Computed values

Within r2SCAN, a Ga atom (bonded to 5 O; 3.75 Å from the defect) at an O vacancy (charge 0; the missing O was bonded to 2 In, 1 Ga and 1 Zn; nearest metals Zn at 1.4 Å, In at 1.8 Å, In at 2.3 Å, Ga at 2.7 Å and Ga at 3.8 Å) in amorphous In-Ga-Zn-O (In:Ga:Zn = 2:3:1) (remark: such values missed their lab check; a learned potential made the glass) is found to have a gallium-71 quadrupolar coupling C_Q of -12.3 MHz and an EFG asymmetry parameter η of 0.52.
a free-standing (101) film of 6 cation layers cut from anatase (I41/amd) TiO2 (2×1 cell, bare, doped with 1 Zr for Ti per 39 Å² cell, dopants in the outermost cation layer) was studied in r²SCAN+rVV10 (remark: this method missed its lab check), where its segregation energy from the film's middle (negative if favorable) equals -0.109 eV per Zr.
an MFM capacitor at V = 0 (film: Pca21 HfO<sub>2</sub> (001), both electrodes: TiN (111) with Ti termination) (8 cation planes thick, rock-salt TiN strained to fit the film, abrupt single-domain model, polarization counted from cubic fluorite, with 1 O removed for each outermost cation at its top interface, polarized away from the top interface) was studied in TASK on r²SCAN+rVV10 geometries (remark: not checked against measurements), where its n-type Schottky barrier shift at the top interface with respect to the stoichiometric case equals 0.25 eV.
the reaction Pt(CH2CHCH)* → Pt* + CH2CHCH* on Pt(111) was studied in harmonic transition-state theory on optB88-vdW//rev-vdW-DF2 (remark: the same calculation in rev-vdW-DF2 missed its lab check on barriers), where its log10 k<sub>f</sub>(200 °C) in s⁻¹ equals 5.4, its log10 k<sub>f</sub>(300 °C) in s⁻¹ equals 6.6, its log10 k<sub>f</sub>(400 °C) in s⁻¹ equals 7.5 and its log10(k<sub>rev</sub>/s⁻¹) at 300 °C, per site at unit coverages equals 9.1.